| compound | space group | theory | on-site magnetic moment m_Eu [μB] | on-site magnetic moment m_Cu [μB] |
|---|---|---|---|---|
| K2EuCuCl6 | I4/mmm | r²SCAN+rVV10 | 6.45 | -0.37 |